Simulation summary

PBEsol+D3(BJ) gives an indium-on-cadmium substitution (site 1 of 2) in MgCd₂Sn₃O₆ (space group P1, no. 1) (1 in 4) a calculated largest energy gap near the Fermi level of 1.102 eV and a calculated energy of the lowest unoccupied state relative to the highest occupied state of 0.000 eV.
PBEsol gives FrCdCl3 (space group Pm-3m) a calculated largest energy gap near the Fermi level of 1.656 eV and a calculated energy of the lowest unoccupied state relative to the highest occupied state of 1.656 eV.